First-principles data

According to PBEsol, a (11-20) thin film of indium(III) nitride (about 7 Å thick, with gallium in place of the outermost indium) has an ionization potential of 5.74 eV.
At the LAK level, a neutral Ge antisite on the Si site (Ge_Si) (site 2 of 2) in rhombohedral ordered Sn0.25Si0.25Ge0.5 (R3m, rhombohedral) (pure-element reservoirs, 32-atom supercell) (remark: doubtful: it includes the strain energy of another functional's geometry) shows a formation energy of -0.12 eV.